First-principles data

## aqueous-phase complexation reaction NbO(OH)3(H2O)2 + C6H6O2 ⇌ NbO(C6H5O2)(OH)2(H2O) + 2 H2O, ligand, in any protonation state: catecholate
r²SCAN-D4/SMD//B3LYP-D4 with no outer waters results
remark: not checked against measurements, and ωB97M-V/SMD's mean absolute error on binding constants is 8.1 log units
log10 equilibrium constant (25 °C): 2.7